- ZnRb₃F₆ (P1̄), in the K₃ZnF₆ lattice: HSE06 (remark: doubtful: this method may have relaxed the cell to another structure than the given one) density of states within about 0.2 eV of the Fermi level 0.527 states/eV per atom
- Al₂In₃As₃P₂ (Cm): r2SCAN formation energy -0.49 eV per atom